{"compound": "Al5 As1 P4", "space_group": "I-4m2", "method": "DFT (r2SCAN)", "remark": "without LO-TO splitting", "highest-frequency Γ mode without LO–TO splitting [cm-1]": 479}